Computed values

formula & symmetry & system & theory & remark & result \\
\hline
Ta (tantalum metal) & No. 229 & substitutional silver ($\mathrm{Ag_{Ta}}$) & RPBE + defect scattering theory & - & residual resistivity increase per at.% of defects, dilute limit 4.17 μΩ cm per at.% \\
amorphous SiO2 with 4.1 OH per nm² & - & reaction O-H* + HfCl4 → O-HfCl3* + HCl at a full inhibitor layer of trimethoxy(propyl)silane (bound by Si(nPr)(OMe)3 + H* → SiC5H13O2* + CH4O; 2.8 per nm²), less one molecule per cell,, 1.45 nm² cell & HSE06-D3(BJ)//r2SCAN+rVV10 & not checked against measurements; an unconfirmed saddle; one patch of a glass that a learned potential made; the slab has a lower form & energy of the transition state with respect to the separated reactants -0.92 eV; barrier height measured from the adsorbed state 0.43 eV; ΔE‡ shift of the TS level by the inhibitor (inhibited − uninhibited, best site on each) -0.19 eV \\
one Bi atom on free-standing monolayer 1H-WSe2 with two neighbouring empty Se columns & - & where it lands, in a periodic sheet of 77 atoms & HSE06+rVV10 on r2SCAN+rVV10 geometries & - & highest occupied eigenvalue aligned to the electrostatic vacuum potential on the atom's side -5.30 eV; lowest unoccupied molecular orbital (LUMO) energy with respect to the vacuum on the atom's side of the sheet -4.67 eV \\
the reaction CH2CCH* → CH2* + CHC* on Si-terminated IrSi(011) (axes b < a < c) & - & - & r2SCAN+rVV10//rev-vdW-DF2 & the same calculation in rev-vdW-DF2 missed its lab check & E$_{TS}$ − E$_{IS}$, with the adsorbed reactant as initial state 1.69 eV \\
3-atom Mo cluster on bare bixbyite In2O3(111) & - & lowest-energy structure found, surface reactions included & r2SCAN+rVV10 & this method missed its lab check; it reacts with the surface, and a lower structure may well be missing & energy per atom to break the cluster up completely into isolated adatoms on the surface 0.40 eV; energy per atom relative to the bulk metal 1.35 eV; E$_{b}$/n relative to isolated gas-phase atoms (positive = bound) 4.64 eV \\
reaction chain-C6* → CCCC* + C2* on Ni-terminated δ-Ni2Si(100) (axes b < a < c) & - & chain-C6: a chain of bare carbon atoms & optB88-vdW//rev-vdW-DF2 & not checked against measurements & ΔE of reaction with adsorbates at infinite separation 0.59 eV \\
Ag (elemental silver) & No. 225 & Pb on Ag's site at the intrinsic stacking fault on (111), bulk site taken as the zero of energy & PBEsol on rescaled r2SCAN geometries (VASP) & not checked against measurements & E$_{site}$ at d = 1.2 Å from the fault center (hexagonal layer) -0.060 eV; relative energy of the site with local cubic stacking at a distance of 3.6 Å from the middle of the fault -0.025 eV \\
Ti-doped InGaZnO$_{4}$ (R3m, 25% of Zn sites substituted, 3.1×10²¹ cm⁻³) & - & non-SOC calculation, crystal with distinct Ga and Zn layers, ordered array of charge-neutral dopants, undoped lattice constants from r2SCAN & LAK on r2SCAN geometries & the same calculation in HSE06 missed its lab check; dopant states pin the Fermi level, so the carrier count is an estimate & optical effective mass for E ∥ c (pure host, rigid bands, equal electron count) 0.944 m₀; rigid-band optical mass m*$_{opt}$ perpendicular to c of the undoped crystal at matched electron density 0.519 m₀ \\